Computed values

gas-phase reaction AlH2(NCO) → AlH2 + NCO by a collision-limit estimate on r²SCAN-D4//PBE0-D3(BJ) (remark: not checked against measurements) -> upper limit of log10 k∞ (k∞ in s⁻¹) at 200 °C -37.4, upper limit of log10 k∞ (k∞ in s⁻¹) at 300 °C -27.7, upper limit of log10 k∞ (k∞ in s⁻¹) at 400 °C -20.9
isolated neutral Ni–Lu atom pair, lowest-energy spin-unrestricted solution found by scalar-relativistic r²SCAN -> excess of α over β electrons at an interatomic distance of 0.3 Å 5, excess of α over β electrons at an interatomic distance of 0.35 Å 5, excess of α over β electrons at an interatomic distance of 0.4 Å 5, excess of α over β electrons at an interatomic distance of 0.45 Å 3, excess of α over β electrons at an interatomic distance of 0.5 Å 3, excess of α over β electrons at an interatomic distance of 0.6 Å 3
CH₂NH₂ adsorbed on the Si-terminated C54 TiSi₂(111) surface by optB88-vdW//rev-vdW-DF2 (remark: the same calculation in rev-vdW-DF2 missed its lab check) -> reaction energy to form it from the gases CH₄, NH₃ and H₂ 0.66 eV
monoclinic VP₂ in C2/m by rev-vdW-DF2 -> highest phonon wavenumber, LO-TO splitting not included 462 cm-1, phonon zero-point energy 0.056 eV atom⁻¹, S_vib at 298 K per mole of formula units 56.7 J/(mol K)
cubic ZrN in Fm3̄m, free-standing 1.83 nm thick (100) film, 8 monolayers by RPBE on rescaled r²SCAN geometries (remark: not checked against measurements) -> energy per atom relative to the bulk crystal at 0 K 0.096 eV atom⁻¹, energy relative to bulk, normalised to the nominal surface area (T = 0 K) 1.16 J m-2
hydroxyl-terminated α-Al₂O₃(0001) at a bridging OH coverage of 15.3 nm⁻², surface O atom (bonded to 2 Al, and to Si of the adsorbate; accepting an H bond from O; 0.1 Å above the adsorbate-free surface's top heavy atom) beside the adsorbed product of the step O-H* + SiH2Cl2 → O-SiH2Cl* + HCl, θ = 0.73 nm⁻² by r²SCAN ΔSCF on r²SCAN+rVV10 geometries (remark: its lab check passed, but had no case like this; the product may have lower forms) -> E_B(O 1s) (adsorbate-free surface E_vac = 0, calibrated to one experimental line) 535.50 eV, O 1s chemical shift referenced to the substrate's own O 1s line 1.26 eV, O 1s CLS in the initial-state approximation, relative to the substrate peak 0.95 eV, final-state component of the O 1s CLS (referenced to the substrate line) 0.31 eV
non-crystalline SiO₂ with 4.1 surface OH groups per square nanometer, reaction [C4H11O2Si]* + Mo(CO)6 → [C4H11O2Si]Mo(CO)5* + CO at a full inhibitor layer of butyltrihydroxysilane (bound by Si(nBu)(OH)3 + H* → SiC4H11O2* + H2O; 2.8 per nm²), slab cell with a surface area of 1.45 nm² by optB88-vdW//r²SCAN+rVV10 (remark: not checked against measurements; one patch of a glass that a learned potential made; the separated products may be too high; the slab has a lower form) -> reaction energy including product desorption, relative to the separated reactants 0.22 eV
clean Cu(111), reaction Ru(EtCp)2 → C14H17Ru* + H* (by C-H scission; Ru(EtCp)2 = bis(ethylcyclopentadienyl)ruthenium) at a full inhibitor layer of benzotriazole (bound by benzotriazole → C6H4N3* + ½ H2; 4.7 per nm²), less one molecule per cell,, slab cell with a surface area of 1.48 nm² by r²SCAN+rVV10 (remark: the inhibitors move aside, over an unknown barrier) -> net Bader charge of the reacting Cu atom at the TS 0.19 e, net Bader charge of the reacting C atom at the TS -0.16 e, net Bader charge of the reacting H atom at the TS -0.12 e
H at an interstitial site in amorphous In-Zn oxide (In:Zn = 1:2 at. ratio), charge state q = +1, hydroxyl with r(O–Zn) = 2.05, 2.12 Å, r(O–In) = 2.25 Å and r(H···O) = 2.17 Å to the next O by r²SCAN (remark: a learned potential made the glass; this method's wavenumbers just missed their lab check) -> harmonic O-H stretching frequency 3653 cm-1, interatomic distance of the O–H bond 0.971 angstrom, Bader charge on H 0.57 e
clean W(110), surface W atom (bonded to 10 W, and to C and S of the adsorbate; level with the adsorbate-free surface's top heavy atom) beside reacted PhSH (split into C6H5S (on W) and H (on W)), θ = 0.88 nm⁻² by r²SCAN on r²SCAN+rVV10 geometries (remark: other products may be lower) -> ground-state partial charge on W from Bader analysis 0.38 e, atoms-in-molecules (AIM) charge on W with the core vacancy present and its charge counted -0.20 e
Sn_Ni defect at a site 2.0 Å under the (111) surface of ferromagnetically ordered Ni by RPBE on rescaled rev-vdW-DF2 geometries (remark: the same calculation in rev-vdW-DF2 missed its lab check on pure metals) -> substitution energy (Sn taken from solid α-Sn, Ni returned to ferromagnetic solid Ni) 0.04 eV, energy of segregation from the corresponding site 4.0 Å deep to this site (negative if favorable) -0.01 eV
InGaZnO₄ in the amorphous phase, O atom (bonded to 2 In, 1 Ga and 1 Zn; 3.86 Å from the defect) at interstitial H (charge +1; as a hydroxyl; nearest metals Ga at 2.3 Å, In at 2.6 Å, Ga at 2.6 Å, Zn at 2.7 Å and Ga at 2.9 Å) by LAK on r²SCAN geometries (remark: such values missed their lab check; a learned potential made the glass) -> ¹⁷O quadrupolar coupling constant C_Q -2.35 MHz
fragmentation of gaseous HfF(NH₂) into HfF and NH₂⁻ upon electron capture by PBE0-D3(BJ)//ωB97X-D3(BJ) (remark: not checked against measurements; the spin-orbit correction may lower a closed shell slightly too much) -> thermochemical threshold E_th(0 K) 3.78 eV
cleavage of the Si–Si bond in the Si cluster model SiH₂(SiH₃)-SiH₃ by aqueous F⁻, 3 additional explicit water molecules, 1 M etchant, associative mechanism by r²SCAN-D4/SMD//B3LYP-D4 (remark: this method missed its lab check; the change with temperature is unreliable; rough, as its top isn't a saddle) -> per-bond log10 TST rate (rate in s⁻¹) for 1 M etchant at T = 80 °C -3.9
atomic Mo adsorbed on Mo/N-terminated β-Mo2N(001) by optB88-vdW//rev-vdW-DF2 (remark: the same calculation in rev-vdW-DF2 missed its lab check) -> formation energy referenced to solid Mo 1.96 eV
gas-phase dissociative ionization e⁻ + SnH2Me → SnHMe⁺ (rearranged) + H + 2 e⁻ by PBE0-D3(BJ)//ωB97X-D3(BJ) (remark: not checked against measurements) -> thermochemical threshold E_th(0 K) 9.15 eV
β-Si3N4(0001) with 6.0 NH2 and 6.0 NH per nm², band of the symmetric N-H stretch of weakly hydrogen-bonded NH2 bonded to Si (2 modes per cell) at the reacting site before the step N-H* + SiH3(NiPr2) → N-SiH3* + HNiPr2, 1.5 nm² cell by GGA-PBEsol -> avg. bond length (stretching bonds) 1.023 angstrom
amorphous As2Se3, reaction As-As + H2O → As-OH + H-As of one molecule with one As-As bond, at one 2.57 Å bond picked as typical, with the attacked As bonded to 2 Se and 1 As, and the leaving As to 2 Se and 1 As at angles of 96° and 97° to the bond by r²SCAN+rVV10 (remark: this method missed its lab check on reaction energies; a learned potential made the glass) -> product-state energy with the free molecule plus empty glass as the zero of energy (negative = more stable) 0.71 eV
2×1 reconstruction of the clean Si(001) surface, reaction Ge2H6(g) → GeH3* + GeH3* (dissociative adsorption; the two halves go to facing atoms of two dimer rows) at whichever two nearby dimer atoms give the lowest path (bare Si and bare Si), lateral cell area of 2.36 nm² by transition-state theory on r²SCAN+rVV10 (remark: this method missed its lab check on barriers; a state with two lone dangling bonds may have a lower, spin-polarized form) -> log₁₀ of the first-order rate constant for reaction from the adsorbed state, in s⁻¹, at 800 °C 9.7, log₁₀ of the first-order rate constant for reaction from the adsorbed state, in s⁻¹, at 1000 °C 10.2
Ru substituting for W in amorphous W₃₆Si₁₄N₅₀, mean value over the sites sampled by PBEsol on r²SCAN geometries (remark: not checked against measurements; a learned potential made the glass; other atoms move most in some hops; the glass settled further at some sites; sites were chosen for an easy hop of the host's atom) -> barrier to jump into a neighbouring W vacancy 1.15 eV
loss of neutral NH₂ on electron ionization of gas-phase Ir(NH₂) to leave Ir⁺ and 2 free electrons by r²SCAN-D4//ωB97X-D3(BJ) (remark: not checked against measurements; a ground state's spin is unsure) -> thermochemical threshold E_th(0 K) 12.04 eV
orthorhombic Al₆Re in Cmcm, V_Al defect, 8-fold Wyckoff position with ..m symmetry by PBEsol + dilute-defect thermodynamics (remark: the same calculation in r2SCAN missed its lab check on diffusion in compounds) -> effective formation energy at 300 °C in the stoichiometric crystal 2.30 eV, effective defect formation energy E_f,eff from the local Arrhenius slope of concentration at 300 °C, off-stoichiometric with 0.2 at.% excess Al 2.48 eV, effective defect formation energy E_f,eff from the local Arrhenius slope of concentration at 300 °C, off-stoichiometric with 0.2 at.% excess Re 2.04 eV
the gas-phase reaction Ir(thd)(cod) → Ir(thd) + cod, cod: 1,5-cyclooctadiene, thd: 2,2,6,6-tetramethyl-3,5-heptanedionato by r²SCAN-D4//PBE0-D3(BJ) (remark: not checked against measurements) -> bond-breaking enthalpy at 298 K 496.2 kJ mol⁻¹
vacant O site with NH introduced, near the interface of amorphous Al₂O₃ on amorphous InGaZnO₄, within non-crystalline InGaZnO₄, 0.2 Å from interface no. 1 by HSE06 (remark: one site in one model; a lower structure may be missing; the passivant doesn't stay bonded at the defect; includes a wider rearrangement of the stack; not checked against measurements) -> passivation reaction energy (exothermic negative), chemical potentials from N₂ and H₂ molecules, Fermi level at midgap of amorphous InGaZnO₄ 0.30 eV, ΔE for passivation by NH₃ with H₂ released, negative if exothermic, E_F at mid-gap of a-InGaZnO₄ 1.41 eV